- CrSeBr [P3m1]: PBEsol+DMFT largest lasting moment of a d shell in the paramagnet 3.265 μB, largest instantaneous moment of a d shell 3.466 μB